With r2SCAN+rVV10, we obtain for Si (100) (Fd-3m) with an AgI (110) (F-43m) overlayer, fit 2 a work of separation of 0.891 J/m², a shortest distance across of 2.38 Å and an interface dipole of -0.164 eV.
Calculations on Cr(110) on MoC(10−10) (tungsten carbide structure) with r2SCAN+rVV10 yield a work of separation of 5.40 J/m², a work of adhesion (at most twice the metal's surface energy) of 5.40 J/m², a contact angle of 43.6 degrees and a spacing of 1.56 Å.
Calculations on Ga2O3 (0001) (R-3c) with a TiGe2 (010) (Fddd) overlayer with r2SCAN+rVV10 yield a shortest distance across of 2.20 Å and an interface dipole of 0.375 eV.
With r2SCAN+rVV10, we obtain for InP (110) (F-43m) with a LaSb5O12 (10-14) (R-3m) overlayer a work of separation of 0.978 J/m², a shortest distance across of 1.63 Å and an interface dipole of -0.219 eV.
With a dielectric-dependent hybrid with spin–orbit coupling, we obtain for Sr0.5Pb0.5Zr0.25Ti0.75O3/KNbO3, coherently strained to (001)-oriented Sr0.5Pb0.5Zr0.25Ti0.75O3 (remark: this method failed a lab check: barrier for electrons) an electron barrier from the first layer into the second of -0.563 eV.
Calculations on a SrCaSn (100) (Pnma)/AlN (10-10) (P6_3mc) stack with r2SCAN+rVV10 with HSE06 band edges yield a valence offset (film less substrate) of 3.57 eV and a conduction offset (film less substrate) of -1.45 eV.
With r2SCAN+rVV10, we obtain for LiC (112) (Immm) with a CdS (110) (F-43m) overlayer a work of separation of 0.967 J/m², a shortest distance across of 2.28 Å and an interface dipole of 1.01 eV.
Calculations on Ca3Ti2O7 (100) (Cmc2_1) with an YMg (100) (Pm-3m) overlayer with r2SCAN+rVV10 yield a shortest distance across of 2.13 Å and an interface dipole of 1.49 eV.
With a dielectric-dependent hybrid with spin–orbit coupling, we obtain for β-AlGaO3/β-(Al0.75Ga0.25)2O3, coherently strained to (−201)-oriented β-Al0.75Ga1.25O3 an electron barrier from the first layer into the second of 0.386 eV, a computed first layer's gap of 6.28 eV and a computed second layer's gap of 6.86 eV.
With HSE06 with spin–orbit coupling, we obtain for SiGe (Ge fraction 0.84375)/SiGe (Ge fraction 0.96875), coherently strained to (001)-oriented Ge an electron barrier from the first layer into the second of -0.0329 eV, a hole barrier from the first layer into the second of -0.0778 eV, a computed first layer's gap of 0.844 eV and a computed second layer's gap of 0.733 eV.
Calculations on F-43m AlSb(110) on F-43m ZnTe(110) with r2SCAN+rVV10 yield a work of separation of 1.18 J/m², a shortest distance across of 2.59 Å and an interface dipole of 0.109 eV.
With r2SCAN+rVV10 with HSE06 band edges, we obtain for the ThN (100) (Fm-3m)/Ag3PO4 (100) (P-43n) interface (remark: this method failed a lab check: a barrier's change between two metals on one substrate) an electron barrier of 0.116 eV and a hole barrier of 1.65 eV.
Calculations on Ba2TiO4 (10-1) (P2_1/c) with an InTaO4 (110) (P2/c) overlayer with r2SCAN+rVV10 yield a work of separation of 1.55 J/m², a shortest distance across of 1.99 Å and an interface dipole of 1.92 eV.
Calculations on BaCl2 (001) (Pnma) with a CdBr2 (0001) (P6_3mc) overlayer with r2SCAN+rVV10 yield a work of separation of 0.195 J/m², a shortest distance across of 3.35 Å and an interface dipole of -0.255 eV.
With HSE06 with spin–orbit coupling, we obtain for GaSb/ZnCdSe (Zn fraction 0.1875), coherently strained to (110)-oriented GaSb a hole barrier from the first layer into the second of 1.48 eV, a computed first layer's gap of 0.593 eV and a computed second layer's gap of 1.40 eV.
With r2SCAN+rVV10 with HSE06 band edges, we obtain for a ThOTe (001) (P4/nmm)/Ge (100) (Fd-3m) stack, fit 4 a valence offset (film less substrate) of -0.675 eV and a conduction offset (film less substrate) of -0.804 eV.